Calculated properties

* Nb2AlSb3 (niobium aluminum antimonide) (P-4m2, tetragonal), neutral He_i, 24-atom simulation cell, with respect to the elemental phases: DFT-PBEsol formation energy 2.6 eV
* CaMg5Se6 (calcium magnesium selenide) (C2/m, monoclinic), neutral V_Mg (site 1 of 3), 36-atom simulation cell, with respect to the elemental phases: DFT-HSE06 (remark: doubtful: it includes the strain energy of another functional's geometry) formation energy 5.4 eV
* Ba2In5Al3 intermetallic (P-4m2, tetragonal), neutral V_In (site 3 of 4), 30-atom simulation cell, with respect to the elemental phases: DFT-r2SCAN formation energy 1.3 eV
* CsRbPdS2 (cesium rubidium palladium sulfide) (Imm2, orthorhombic), neutral Li_i, 35-atom simulation cell, with respect to the elemental phases: DFT-HSE06 (remark: doubtful: it includes the strain energy of another functional's geometry) formation energy 0.9 eV
* HfTiAsP (P63mc), neutral Ti vacancy, 32-atom cell, from the pure elements: DFT-PBEsol formation energy 3.5 eV
* Rh2Cu (P-3m1), neutral Cu vacancy, 27-atom cell, Rh-rich: DFT-PBEsol formation energy 1.9 eV
* HfZr3Se6Te2 (P3m1, trigonal), neutral Se_i, 36-atom simulation cell, with respect to the elemental phases: optB88-vdW (remark: doubtful: it includes the strain energy of another functional's geometry) formation energy 1.8 eV
* RuRhGa2 (P4/mmm), neutral Rh-on-Ga antisite, 32-atom cell, from the pure elements: r2SCAN+SOC (remark: doubtful: it includes the strain energy of another functional's geometry) formation energy 1.8 eV
* TaSiC2 (R3m, rhombohedral), neutral V_C (site 6 of 8), 48-atom simulation cell, with respect to the elemental phases: PET-OMat-S (machine-learned potential) formation energy 0.5 eV
* CrB2 (chromium boride) (P6_3/mmc, hexagonal), neutral V_Cr, supercell size: 48 atoms, chemical potential limit: Cr-rich: r2SCAN+rVV10 formation energy 3.3 eV
* Ru3Te8 (R-3), neutral Te vacancy (4-fold site), 33-atom cell, Ru-rich: optB88-vdW (remark: doubtful: it includes the strain energy of another functional's geometry) formation energy 3.0 eV
* Sn3Ge5 (tin germanide) (Cm, monoclinic), neutral V_Ge (site 2 of 5), supercell size: 32 atoms, chemical potential limit: Ge-rich: DFT-HSE06 (remark: doubtful: it includes the strain energy of another functional's geometry) formation energy 1.8 eV
* HfTi4N4 (hafnium titanium nitride) (I4/m, tetragonal), neutral Ti_i, 36-atom simulation cell, with respect to the elemental phases: OFR2 (remark: doubtful: it includes the strain energy of another functional's geometry) formation energy 6.6 eV
* CaMg8Al4 intermetallic (C2/m, monoclinic), neutral Mg_i, 26-atom simulation cell, with respect to the elemental phases: DFT-HSE06 (remark: doubtful: it includes the strain energy of another functional's geometry) formation energy 2.0 eV
* In3Ga2AlP6 (Pm), neutral Ga vacancy (site 2 of 2), 24-atom cell, from the pure elements: PBEsol+D3(BJ) (remark: doubtful: it includes the strain energy of another functional's geometry) formation energy 4.6 eV
* Sc2Ni3Sn2 (R3m), neutral Ni vacancy (11-fold site), 28-atom cell, from the pure elements: DFT-HSE06 (remark: doubtful: it includes the strain energy of another functional's geometry) formation energy 0.8 eV
* Ge3Si2C3 (Fmm2), neutral Si vacancy, 64-atom cell, from the pure elements: DFT-r2SCAN formation energy 2.9 eV
* Pd4AuAl (C2/m), neutral H interstitial, 36-atom cell, from the pure elements: DFT-r2SCAN formation energy 0.2 eV
* Zr4Ru5Ga intermetallic (P4/mmm, tetragonal), neutral Zr_Ru (site 1 of 3), 40-atom simulation cell, with respect to the elemental phases: SG4 (remark: doubtful: it includes the strain energy of another functional's geometry) formation energy 2.5 eV
* VTiCN (R3m, rhombohedral), neutral v_N (next to 3 Ti and 3 V), 32-atom simulation cell, with respect to the elemental phases: DFT-HSE06 (remark: doubtful: it includes the strain energy of another functional's geometry) formation energy 1.1 eV
* InAl2NP2 (Imm2, orthorhombic), neutral V_P, 30-atom simulation cell, with respect to the elemental phases: PET-OMat-S (machine-learned potential) formation energy 3.1 eV
* Ga4NAs3 (Amm2, orthorhombic), neutral Ga_i, 32-atom simulation cell, with respect to the elemental phases: DFT-r2SCAN formation energy 0.7 eV
* Zn7S2Te5 (R3m, rhombohedral), neutral Te_Zn (site 7 of 7), 42-atom simulation cell, with respect to the elemental phases: BEEF-vdW (remark: doubtful: it includes the strain energy of another functional's geometry) formation energy 2.3 eV
* Y3SeS2 (P-3m1, trigonal), neutral V_Y (next to 3 S and 3 Se), 24-atom simulation cell, with respect to the elemental phases: DFT-HSE06 (remark: doubtful: it includes the strain energy of another functional's geometry) formation energy 0.6 eV
* In2Ga6Se7S (P3m1, trigonal), neutral V_Se (site 6 of 7), 48-atom simulation cell, with respect to the elemental phases: rVV10 formation energy 2.7 eV
* Mg3Y3PtPd2 (P31m), neutral Mg-on-Pd antisite, 54-atom cell, from the pure elements: MACE-MPA-0 (machine-learned potential) formation energy 2.3 eV
* TiTaIr2 (P4/mmm), neutral Ti vacancy, 32-atom cell, from the pure elements: r2SCAN-L (remark: doubtful: it includes the strain energy of another functional's geometry) formation energy 2.0 eV
* La8RuIrPt2 (P2/m), neutral Ru-on-Pt antisite, 24-atom cell, from the pure elements: optB88-vdW (remark: doubtful: it includes the strain energy of another functional's geometry) formation energy 1.4 eV
* Y8Sn5Bi (I-4), neutral Y-on-Sn antisite (site 2 of 2), 28-atom cell, from the pure elements: BLYP (remark: doubtful: it includes the strain energy of another functional's geometry) formation energy 3.7 eV
* Mn3Pt5 (P2/m), neutral Pt vacancy (site 4 of 4), 32-atom cell, Mn-rich: MACE-MPA-0 (machine-learned potential) formation energy 1.3 eV
* GeSi4C4Sn (I-4, tetragonal), neutral Si_Sn, 40-atom simulation cell, with respect to the elemental phases: DFT-PBEsol formation energy -1.0 eV
* FeGaAl intermetallic (I4mm, tetragonal), neutral V_Fe, 27-atom simulation cell, with respect to the elemental phases: r2SCAN+rVV10 formation energy 1.2 eV